DFT results

TASK gives SnO (tin monoxide) [Cmce] a TASK-calculated energy separation between the lowest direct gap and the fundamental gap of 0.45 eV.
r2SCAN predicts that LiGdSb₂ [P4/nmm] has a net magnetic moment μ of 0.0 μ_B/atom.
r2SCAN+rVV10 predicts that SrRh₂Sn₂ [P4/nmm] has a crystal density of 8.06 g/cc, an energy relative to competing phases of -29 meV atom⁻¹, an E_coh per atom of 4.79 eV atom⁻¹ and an electronic density of states at the Fermi level N(EF) of 0.48 per eV per atom.
r2SCAN+U predicts that Cu₂WO₅ [C2/m] has an average volume per atom of 13 Å3/atom.
HSE06 predicts that Ag₂InGaS₄ [I4̄] has a computed direct band gap of 1.85 eV, a crystal density of 4.71 g/cc and an energy relative to competing phases of 0 meV atom⁻¹.
r2SCAN+rVV10 predicts that Sr4Se3S [R-3m] has a lattice thermal conductivity along the a axis at 300 K from the Boltzmann transport equation with r2SCAN of 9.08 W m-1 K-1, a r2SCAN lattice thermal conductivity κL in the b direction at 300 K from the phonon Boltzmann equation of 9.08 W m-1 K-1, a phonon thermal conductivity along the c axis at 300 K from r2SCAN Boltzmann transport calculations of 8.32 W m-1 K-1, a phonon mean free path at 50% cumulative lattice thermal conductivity at 300 K (BTE, r2SCAN) of 33.0 nm, a mean κ_lat at 300 K with no phonon–isotope scattering (r2SCAN phonon BTE) of 9.08 W m-1 K-1 and a r2SCAN BTE 4ph share of heat-carrying phonon scattering at T = 300 K of 12.1 %.
HSE06 gives TlAs3O8 [P-3] (remark: without LO-TO splitting) a highest optical phonon frequency at Γ of 983 cm⁻¹.
G₀W₀@r2SCAN gives MgZn₂S₃ [Cmc2₁] a computed difference between the direct and fundamental G0W0 band gaps without excitonic effects of 0.00 eV.
r2SCAN predicts that the (021) face of C49 titanium digermanide has an E_surf of 1.1 J/m².
r2SCAN gives LaY2Ni [Pnma] a crystal density of 5.52 g/cc, an energy relative to competing phases of 5 meV atom⁻¹, an E_coh per atom of 4.40 eV atom⁻¹ and an electronic density of states at the Fermi level N(EF) of 0.66 per eV per atom.
r2SCAN gives the (112̄0) face of VFe₃Al₂ [P3̄m1] a work function Φ of 4.7 eV.
Boltzmann equation in r2SCAN+rVV10, with K's mass set to 85.5 predicts that K₃AuSn₄ [Pmmn] (temperature: 300, mass of: K, mass: 85.5) has a Tr(κph)/3 at T = 300 K from the phonon Boltzmann equation at the r2SCAN level, with one atomic species assigned a different mass of 0.50 W m-1 K-1, a maximum directional κL at 300 K from the r2SCAN phonon Boltzmann transport equation with one element's mass modified of 0.78 W m-1 K-1, a r2SCAN BTE phonon thermal conductivity κph in the direction of poorest heat conduction at 300 K, with one element assigned a different mass of 0.34 W m-1 K-1, a κL,max/κL,min at 300 K (r²SCAN, BTE, mass of one element modified) of 2.32, an isotopically pure average lattice thermal conductivity at 300 K (r2SCAN, BTE, one element's mass changed) of 0.50 W m-1 K-1 and a mean relative phonon linewidth at 300 K (BTE, r2SCAN, one element's mass changed) of 5.14 %.
r2SCAN, for the best-conducting or the mean polarisation predicts that Pt2InTe3 [P-3m1] (remark: above a zero of ε1 at 0.38 eV that is too damped to count) has an Epl of the lowest plasmon mode (best-conducting or average polarization) of 16.80 eV.
Ziman's formula (on r2SCAN's electron-phonon coupling, with PBEsol's spin-orbit correction) gives Y₂Hf₂N₃ [R3̄m] (spin-orbit: if heavy) a temperature coefficient of the phonon-limited resistivity at 300 K (r2SCAN, with any spin-orbit correction) of 0.410 % per K.
r2SCAN+U predicts that GdNi₂O₄ [Fd3̄m] has a net magnetic moment μ of 1.4 μ_B/atom.
Boltzmann equation in r2SCAN gives ordered AlSb₀.₁₂₅P₀.₈₇₅ [F4̄3m] a κph anisotropy ratio (max/min, 300 K, r2SCAN-BTE) of 1.00, a minimum over directions of the lattice thermal conductivity κl at 300 K from r2SCAN Boltzmann transport of 43.84 W m-1 K-1, an average phonon linewidth-to-frequency ratio at 300 K from the Boltzmann transport equation with r2SCAN of 0.32 % and an average κL (r2SCAN, 300 K) of 43.8 W m-1 K-1.